Computed values

Compound & Symmetry & Case & Theory & Mean interatomic distance between silicon and its 2 nearest neighbouring atoms [Å] & Mean interatomic distance between germanium and its 2 nearest neighbouring atoms [Å] \\
\hline
YTaSiGe & No. 7 & superlattice with 2/2 periodicity & r²SCAN & 2.483 & 2.555 \\